Computed values

trirutile ZnTa2O6, ε_[001] = +1.5%, uniaxial by MACE-MPA-0 (machine-learned potential) => energy relative to the unstrained structure 2.262 meV/atom, uniaxial tensile stress (negative in compression) 4.039 GPa
LiH (R3m), -4.5% biaxial strain in the (0001) plane, other dimensions held by PET-MAD-S 1.6 (machine-learned potential) => energy relative to the unstrained structure 13.31 meV/atom, mean in-plane stress σ∥ (positive = tensile) -6.364 GPa
BaBiO2I (I4mm), under +4.5% shear between [100] and [001] by SevenNet-0 (machine-learned potential) => energy relative to the unstrained structure -0.096 meV/atom, τ_shear 0.004 GPa
PtSSe (C2/m), +2.4% biaxial strain in (100), no Poisson relaxation by r2SCAN+D3(BJ) => energy relative to the unstrained structure 15.66 meV/atom, mean in-plane stress σ∥ (positive = tensile) 4.719 GPa
ordered Sn0.6Ge0.4S2 (P-3m1), -2.4% biaxial strain in (0001), no Poisson relaxation by rev-vdW-DF2 => energy relative to the unstrained structure 13.51 meV/atom, mean in-plane stress σ∥ (positive = tensile) -4.375 GPa
InGaZnO4 (R3m), -2% biaxial strain in the (0001) plane by DFT-r2SCAN => energy relative to the unstrained structure 9.343 meV/atom, mean in-plane stress σ∥ (positive = tensile) -6.492 GPa
laitakarite (Bi4Se3) (R-3m), ε_[1-100] = -4.5%, uniaxial by vdW-DF-cx => energy relative to the unstrained structure 7.158 meV/atom, uniaxial tensile stress (negative in compression) -1.754 GPa
Ti2TaW5 (C2/m), (001) plane strained biaxially by +4.5% by PET-OMAD-S (machine-learned potential) => energy relative to the unstrained structure 53.03 meV/atom, mean in-plane stress σ∥ (positive = tensile) 12.05 GPa
CsSrCO3F (P-6m2), +1.5% biaxial strain in the (11-20) plane by PBEsol+D3(BJ) => energy relative to the unstrained structure 1.523 meV/atom, mean in-plane stress σ∥ (positive = tensile) 1.422 GPa
chalcopyrite ZnSnSb2, (110) plane strained biaxially by +1.5% by PBEsol+D3 => energy relative to the unstrained structure 4.144 meV/atom, mean in-plane stress σ∥ (positive = tensile) 1.438 GPa
ordered Ta0.5Nb0.5OBr2I (Cm), ε_[001] = +1.6%, uniaxial by SevenNet-0+D3(BJ) (machine-learned potential) => energy relative to the unstrained structure 0.135 meV/atom, uniaxial tensile stress (negative in compression) 0.100 GPa
wurtzite GaN (P6_3mc), under +2.25% shear between [1-100] and [11-20] by LAK => energy relative to the unstrained structure 2.503 meV/atom, τ_shear 2.759 GPa
Al3B3As4Sb2 (P3m1), +0.75% biaxial strain in the (0001) plane by AM05 (remark: doubtful: the k-mesh, or the interpolation on it, may be too coarse) => energy relative to the unstrained structure 0.567 meV/atom, mean in-plane stress σ∥ (positive = tensile) 0.759 GPa
ordered Mg0.5Zn0.5Se (P-4m2), (001) plane strained biaxially by +2.25% by DFT-r2SCAN => energy relative to the unstrained structure 4.547 meV/atom, mean in-plane stress σ∥ (positive = tensile) 1.345 GPa
In2SbGaAlAs5 (Cm), +4.5% uniaxial strain along [001], other dimensions held by DFT-PBEsol => energy relative to the unstrained structure 13.54 meV/atom, uniaxial tensile stress (negative in compression) 3.598 GPa
delafossite YCuO2 (R-3m), ε_[11-20] = +1%, uniaxial by PET-MAD-S 1.6+D3(BJ) (machine-learned potential) => energy relative to the unstrained structure 0.713 meV/atom, uniaxial tensile stress (negative in compression) 1.516 GPa